{"compound": "NH₂- and NH-terminated a-Si₃N₄ (rearranged structure)", "system": "one impact of a neutral 5 eV Cl atom, normal incidence, impact line 1.12 Å from a N atom 4.2 Å below the top and 0.41 Å from a Si atom 5.2 Å below the top, slab at 0 K", "method": "r2SCAN molecular dynamics", "remark": "one trajectory, not a mean; a learned potential made the glass", "max. Cl depth relative to the highest host atom (positive below, negative above) [angstrom]": 3.35, "r_min(projectile–H) over the trajectory [angstrom]": 1.93, "r_min(projectile–N) over the trajectory [angstrom]": 2.12, "r_min(projectile–Si) over the trajectory [angstrom]": 2.13, "largest kinetic energy acquired by a recoiling Si atom of the target [eV]": 0.10, "largest kinetic energy acquired by a recoiling N atom of the target [eV]": 0.32}